Tl3Tm2BiSe6 (C2/m) was studied in r2SCAN+rVV10 shifted to the HSE06 gap, where its refractive index n_b at 589 nm equals 3.58, its n(589 nm) nearly ⊥ bc equals 3.63 and its n(589 nm) at 10° from c equals 3.78. BaSrRh4Sn2 (P-6m2, hexagonal) was studied in r²SCAN, where its mean atomic volume equals 24.4 Å³ per atom. Within r²SCAN, V3Sb2S6 (P63/mcm, hexagonal) is found to have a PDOS(E_F) of antimony 5s orbitals per eV per atom of Sb of 0.033, a PDOS(E_F) of antimony 5p orbitals per eV per atom of Sb of 0.18, a PDOS(E_F) of vanadium 3d orbitals per eV per atom of V of 0.64 and a PDOS(E_F) of sulfur 3p orbitals per eV per atom of S of 0.049. Sr4AlSb4 (P42/nmc, tetragonal) was studied in r2SCAN+rVV10, where its B_0 equals 38 GPa. Within r²SCAN, Ba2AuIn7 (P-4m2, tetragonal) is found to have an absorption cross section per unit volume of a small sphere in water from 400 to 700 nm of 14 μm²/μm³ and an absorption cross section per unit volume of a small sphere in water from 700 to 1350 nm of 5.5 μm²/μm³. C3H6AgClN4 (Pnma, orthorhombic) was studied in r2SCAN+rVV10 shifted to the HSE06 gap, where its refractive index extrapolated to infinite wavelength equals 1.77, its electronic part of the relative permittivity (ε_el) equals 3.15, its refractive index at 589 nm equals 1.81, its double refraction at long wavelengths equals 0.201, its Δn at 589 nm equals 0.212 and its Abbe number equals 32. Ag2Cu2F5 (Imma) was studied in r2SCAN+U, where its formation energy from the elements equals -1.42 eV/atom. Ta3VMn2 (P4/mmm, tetragonal) was studied in r²SCAN, where its d ln M/d ln V equals 20.9 and its K equals 215 GPa. Within r²SCAN, Sc2AuZn (P4/mmm, tetragonal) is found to have a (ρλ)_max (worst transport axis) of 28.5 ×10⁻¹⁶ Ω m². Within r2SCAN+U, Ba2PuNbO6 (C2/m, monoclinic) is found to have a Nb quadrupolar coupling magnitude of 5.27 MHz and a highest Nb NQR frequency of 0.870 MHz. MnCo3C (Pm-3m, cubic) was studied in r²SCAN, where its d ln M/d ln V equals 0.60 and its K equals 211 GPa. Within r²SCAN, Lu3AlO6 (R-3) is found to have a hole eff. mass (ab plane) of 3.4 mₑ and a hole eff. mass (c direction) of 2.4 mₑ. Li2Hg2IrO6 (C2/m) was studied in r²SCAN, where its m(Ir) equals 0.34 μ_B. Ag3VCl7 (Cm, monoclinic) was studied in r2SCAN+U+rVV10, where its formation energy from the elements equals -0.84 eV/atom. Within r²SCAN, La3Pd4Au2 (C2/m, monoclinic) is found to have a mean atoms-in-molecules (AIM) charge on La of 1.62 e, a mean atoms-in-molecules (AIM) charge on Pd of -0.78 e and a mean atoms-in-molecules (AIM) charge on Au of -0.87 e. Within r²SCAN, Na2MnTiS4 (P2/m, monoclinic) is found to have a free-carrier plasma frequency of 1.11 eV, an rms band velocity at the Fermi level of 2.24 ×10⁵ m/s, a ρ_0λ product of 98.0 ×10⁻¹⁶ Ω m², a lowest Drude plasma frequency of 0.46 eV, a plasma frequency along the direction where it is highest of 1.48 eV and a product of resistivity and electron mean free path along the most favourable axis of 56.7 ×10⁻¹⁶ Ω m².